Calculated properties

With HSE06 hybrid DFT, we obtain for N on O's site next to Ti on Mg's site in MgO [Fm-3m] (charge 0, spin 1/2, about C4v symmetry, nucleus: N with 1 Ti at 1.89 Å and 5 Mg at 2.12 to 2.16 Å, part of the defect, 1.89 Å from the atom with the most spin) an isotropic hyperfine parameter A_iso of ¹⁴N of -3.48 MHz, a ¹⁴N anisotropic hyperfine constant b (A∥ = a + 2b) of 0.61 MHz, a quadrupolar coupling constant CQ for nitrogen-14 of -0.92 MHz, an electric field gradient asymmetry parameter of 0.00, a spin density integrated over the atom's Voronoi cell of -0.029 electrons and an integrated s spin density inside the atomic PAW sphere of -0.002 electrons.
With HSE06 hybrid DFT, we obtain for a complex of a substitutional Si impurity at the B site and a substitutional Be impurity at the B site (Si_B–Be_B) in h-BN [P6_3/mmc] (at the measured lattice, charge +1, spin 1/2, about C1 symmetry, nucleus: N with 3 B at 1.42 to 1.45 Å, 2.45 Å from the atom with the most spin) an isotropic hyperfine parameter A_iso of ¹⁴N of 1.90 MHz, a ¹⁴N anisotropic hyperfine constant b (A∥ = a + 2b) of 2.66 MHz, a quadrupolar coupling constant CQ for nitrogen-14 of -0.52 MHz, an electric field gradient asymmetry parameter of 0.77, a spin density integrated over the atom's Voronoi cell of 0.051 electrons and an integrated s spin density inside the atomic PAW sphere of 0.001 electrons.
Calculations on a complex of a native N interstitial and a substitutional Fe impurity at the Ga site (N_i–Fe_Ga) in hexagonal GaN (charge 0, spin 2, about Cs symmetry, nucleus: N with 1 N at 1.31 Å, 1 Fe at 1.77 Å and 1 Ga at 1.86 Å, part of the defect, 1.77 Å from the atom with the most spin) with HSE06 hybrid DFT yield an isotropic hyperfine parameter A_iso of ¹⁴N of 3.25 MHz, a ¹⁴N anisotropic hyperfine constant b (A∥ = a + 2b) of 4.77 MHz, a quadrupolar coupling constant CQ for nitrogen-14 of -4.01 MHz, an electric field gradient asymmetry parameter of 0.33, a spin density integrated over the atom's Voronoi cell of 0.145 electrons and an integrated s spin density inside the atomic PAW sphere of 0.005 electrons.
Calculations on a complex of a substitutional Zr impurity at the Al site and a substitutional Ge impurity at the Al site (Zr_Al–Ge_Al) in wurtzite AlN [P6_3mc] (charge -1, spin 1/2, about Cs symmetry, nucleus: N with 3 Al at 1.85 to 1.89 Å and 1 Zr at 2.14 Å, 2.14 Å from the atom with the most spin, mean of 2 alike) with HSE06 hybrid DFT yield an isotropic hyperfine parameter A_iso of ¹⁴N of 0.27 MHz, a ¹⁴N anisotropic hyperfine constant b (A∥ = a + 2b) of 1.51 MHz, a quadrupolar coupling constant CQ for nitrogen-14 of -0.85 MHz, an electric field gradient asymmetry parameter of 0.45, a spin density integrated over the atom's Voronoi cell of 0.042 electrons and a p-projected spin magnetization within the atom's PAW sphere of 0.011 electrons.
Calculations on a complex of a substitutional N impurity at the O site and a substitutional C impurity at the O site (N_O–C_O) in HfO2 [Pca2_1] (charge 0, spin 1/2, on the O site with 4 Hf at a mean 2.18 Å and the O site with 4 Hf at a mean 2.18 Å, about C1 symmetry, nucleus: N with 1 C at 1.45 Å and 4 Hf at 2.13 to 2.53 Å, part of the defect, 1.45 Å from the atom with the most spin) with DD-PBE0 on HSE06 geometries (remark: the electron may be partly the host's own) yield an isotropic hyperfine parameter A_iso of ¹⁴N of 2.56 MHz, a ¹⁴N anisotropic hyperfine constant b (A∥ = a + 2b) of 7.66 MHz and a spin density integrated over the atom's Voronoi cell of 0.156 electrons.
With r²SCAN on HSE06 geometries, we obtain for C on Si's site next to Hf on Si's site in β-Si3N4 [P63/m] (charge +1, spin 1/2, about C1 symmetry, nucleus: N with 3 Si at 1.74 to 1.75 Å, 2.89 Å from the atom with the most spin) (remark: in a test radical the isotropic part was over 25% off the all-electron value) an isotropic hyperfine parameter A_iso of ¹⁴N of 5.59 MHz and a ¹⁴N anisotropic hyperfine constant b (A∥ = a + 2b) of 3.14 MHz.
Calculations on a complex of interstitial H and a substitutional N impurity at the O site (H_i–N_O) in A-type La2O3 (charge +1, spin 1/2, on the O site with 6 La at a mean 2.73 Å, about C1 symmetry, nucleus: N with 1 H at 1.03 Å and 6 La at 2.78 to 2.92 Å, part of the defect and with the most spin) with DD-PBE0 on HSE06 geometries (remark: this charge is never the stable one) yield an isotropic hyperfine parameter A_iso of ¹⁴N of 18.5 MHz, a ¹⁴N anisotropic hyperfine constant b (A∥ = a + 2b) of 37.6 MHz, a quadrupolar coupling constant CQ for nitrogen-14 of -5.50 MHz and a spin density integrated over the atom's Voronoi cell of 0.789 electrons.
Calculations on a complex of interstitial Cu and a substitutional N impurity at the O site (Cu_i–N_O) in sapphire (Al2O3) (charge -1, spin 1/2, about C1 symmetry, nucleus: N with 4 Al at 1.86 to 2.01 Å and 1 Cu at 1.93 Å, part of the defect, 3.79 Å from the atom with the most spin) with PBEsol on HSE06 geometries (remark: this charge is never the stable one) yield an isotropic hyperfine parameter A_iso of ¹⁴N of 7.74 MHz, a ¹⁴N anisotropic hyperfine constant b (A∥ = a + 2b) of 0.64 MHz, a quadrupolar coupling constant CQ for nitrogen-14 of -0.57 MHz and a spin density integrated over the atom's Voronoi cell of 0.011 electrons.
Calculations on a complex of a substitutional N impurity at the O site and a substitutional Mg impurity at the Ga site (N_O–Mg_Ga) in monoclinic Ga2O3 (charge +3, spin 1/2, on the O site with 3 Ga at a mean 1.91 Å and the Ga site with 6 O at a mean 2.00 Å, about C1 symmetry, nucleus: N with 2 O at 1.34 Å and 1 Ga at 2.17 Å, part of the defect and with the most spin) with HSE06 hybrid DFT yield an isotropic hyperfine parameter A_iso of ¹⁴N of 45.4 MHz, a ¹⁴N anisotropic hyperfine constant b (A∥ = a + 2b) of 38.4 MHz, a quadrupolar coupling constant CQ for nitrogen-14 of 4.42 MHz, an electric field gradient asymmetry parameter of 0.41, a spin density integrated over the atom's Voronoi cell of 0.635 electrons and an integrated s spin density inside the atomic PAW sphere of 0.024 electrons.
Calculations on Mg on C's site next to N on C's site in C [Fd-3m] (charge +1, spin 1, about C3v symmetry, nucleus: N with 3 C at 1.49 Å and 1 Mg at 1.80 Å, part of the defect, 3.02 Å from the atom with the most spin) with PBEsol on HSE06 geometries yield an isotropic hyperfine parameter A_iso of ¹⁴N of -1.01 MHz, a ¹⁴N anisotropic hyperfine constant b (A∥ = a + 2b) of -0.02 MHz, a quadrupolar coupling constant CQ for nitrogen-14 of -6.63 MHz and a spin density integrated over the atom's Voronoi cell of 0.002 electrons.
With DD-PBE0 on HSE06 geometries, we obtain for a complex of a substitutional B impurity at the Si site and a substitutional B impurity at the Si site (B_Si–B_Si) in sinoite (Si2N2O) (charge -1, spin 1/2, about C1 symmetry, nucleus: N with 1 B at 1.59 Å and 2 Si at 1.71 to 1.73 Å, 2.64 Å from the atom with the most spin) an isotropic hyperfine parameter A_iso of ¹⁴N of 6.28 MHz, a ¹⁴N anisotropic hyperfine constant b (A∥ = a + 2b) of 1.62 MHz, a quadrupolar coupling constant CQ for nitrogen-14 of -2.60 MHz and a spin density integrated over the atom's Voronoi cell of 0.029 electrons.
With PBEsol on HSE06 geometries, we obtain for a complex of a substitutional N impurity at the O site and a substitutional N impurity at the O site (N_O–N_O) in argutite (GeO2) (charge +1, spin 1/2, about C1 symmetry, nucleus: N with 1 N at 1.44 Å and 3 Ge at 1.92 to 2.08 Å, part of the defect, 1.44 Å from the atom with the most spin) (remark: this charge is never the stable one) an isotropic hyperfine parameter A_iso of ¹⁴N of -0.32 MHz, a ¹⁴N anisotropic hyperfine constant b (A∥ = a + 2b) of 7.12 MHz, a quadrupolar coupling constant CQ for nitrogen-14 of 3.97 MHz and a spin density integrated over the atom's Voronoi cell of 0.128 electrons.
Calculations on a complex of a substitutional N impurity at the O site and a substitutional B impurity at the Si site (N_O–B_Si) in HfSiO4 [I4_1/amd] (charge -1, spin 1/2, about Cs symmetry, nucleus: N with 1 B at 1.55 Å and 2 Hf at 2.18 to 2.24 Å, part of the defect and with the most spin) with PBEsol on HSE06 geometries yield an isotropic hyperfine parameter A_iso of ¹⁴N of 18.2 MHz, a ¹⁴N anisotropic hyperfine constant b (A∥ = a + 2b) of 35.6 MHz, a quadrupolar coupling constant CQ for nitrogen-14 of 5.61 MHz and a spin density integrated over the atom's Voronoi cell of 0.804 electrons.
Calculations on a complex of a substitutional Y impurity at the Ti site and a substitutional N impurity at the O site (Y_Ti–N_O) in anatase TiO2 [I4_1/amd] (charge -1, spin 1/2, about C2v symmetry, nucleus: N with 2 Ti at 1.97 Å and 1 Y at 2.34 Å, part of the defect and with the most spin) with DD-PBE0 on HSE06 geometries (remark: this charge is never the stable one) yield an isotropic hyperfine parameter A_iso of ¹⁴N of 16.6 MHz, a ¹⁴N anisotropic hyperfine constant b (A∥ = a + 2b) of 35.8 MHz, a quadrupolar coupling constant CQ for nitrogen-14 of 5.69 MHz and a spin density integrated over the atom's Voronoi cell of 0.841 electrons.
With HSE06 hybrid DFT, we obtain for interstitial N (N_i) in wurtzite ZnO [P6_3mc] (charge 0, spin 1/2, about Cs symmetry, nucleus: N with 1 O at 1.36 Å and 2 Zn at 1.93 to 1.94 Å, part of the defect and with the most spin) an isotropic hyperfine parameter A_iso of ¹⁴N of 31.6 MHz, a ¹⁴N anisotropic hyperfine constant b (A∥ = a + 2b) of 38.3 MHz, a quadrupolar coupling constant CQ for nitrogen-14 of -5.91 MHz, an electric field gradient asymmetry parameter of 0.56, a spin density integrated over the atom's Voronoi cell of 0.747 electrons and an integrated s spin density inside the atomic PAW sphere of 0.020 electrons.